| compound | space group | method | remark | result |
|---|---|---|---|---|
| Ga2PdRh | C2/m | r²SCAN | metallic, and in good metals electrons carry most of the heat | Pugh's ratio B/G 3.61; longitudinal sound velocity vL 4.85 km/s; transverse wave speed cT 2.18 km/s; average speed of sound 2.46 km/s; T_Debye 303 K; κph,min 0.88 W/(m·K) |
| AgAlBa | C2/m | r²SCAN | - | mean Bader atomic volume of barium 30.8 Å3; mean Bader atomic volume of silver 30.9 Å3; mean Bader atomic volume of aluminum 26.1 Å3 |
| CsDyTe3Zn | Cmcm | r2SCAN+rVV10 | - | electron effective mass m* 0.52 m_e |
| InLa2NSr | P4/mmm | r2SCAN+rVV10 | - | interband imaginary permittivity ε″ at 0.5 eV 22; interband imaginary permittivity ε″ at 0.75 eV 16; interband imaginary permittivity ε″ at 1 eV 17; interband imaginary permittivity ε″ at 1.25 eV 18; interband imaginary permittivity ε″ at 1.5 eV 17; interband imaginary permittivity ε″ at 2 eV 18 |
| Br2HU | P63/mmc | r2SCAN+rVV10 shifted to the HSE06 gap | - | calculated offset of the absorption onset above the band gap 0.06 eV; direct absorption edge (α = 10 μm⁻¹) 2.84 eV; absorption coefficient at 589 nm from direct transitions 0.00 per μm; photovoltaic efficiency limit of a 0.5 μm film from direct optical transitions 17.1 % |
| SnP2O3Cl8 | P-1 | r2SCAN+rVV10 shifted to the HSE06 gap | - | static index of refraction (electronic only) 1.72; optical dielectric constant 2.95; 589 nm refractive index 1.74; long-wavelength birefringence 0.031; 589 nm birefringence 0.034; reciprocal dispersive power 42 |
| LiNi2TeO6 | R3 | r2SCAN+U | - | E_f -1.35 eV per atom |
| LaNi2Pd3 | P6/mmm | r²SCAN | - | average spin moment per Ni atom including induced moments 0.66 Bohr magnetons |
| CoF6NiZn | P-31c | r2SCAN+U | - | Ni magnetic moment -1.76 Bohr magnetons; Co magnetic moment 2.64 Bohr magnetons |
| FrO8RuS2 | C2/m | r²SCAN | - | volume 15.7 Å3/atom |
| Cl4HgU | C2/c | r2SCAN+rVV10 | - | electron effective mass m* 40.00 m_e |
| Cr2Ir2Ni | C2/m | r²SCAN | - | mean ε2 over 800–2500 nm (interband only, no Drude term) 75 |